Simulation summary

[r²SCAN] CoTi3Zr3S2 [P-62m, hexagonal]: bulk modulus K = 149 GPa
[PBEsol] SrCa5Sn10 [Amm2]: bulk modulus K = 40 GPa